BaLa2O4 in Cmcm (+1.5% uniaxial strain along [100], other dimensions held) was studied in HSE06 hybrid DFT, where its calculated lowest direct bandgap equals 3.963 eV.

Within r2SCAN meta-GGA, orthorhombic Pt3Rb2S4 in Fmmm, #69 ((001) biaxial strain, ε = -1%) is found to have a calculated lowest direct bandgap of 1.755 eV.

Within r2SCAN+D3(BJ)-ATM, BAlAs2 in P3m1 is found to have a calculated lowest direct bandgap of 0.346 eV.

Within r2SCAN meta-GGA, tetragonal PbPd2Sc2 in P4/mbm, #127 ((110) biaxial strain, ε = +3%) is found to have a volume of 20.0 Å³ per atom.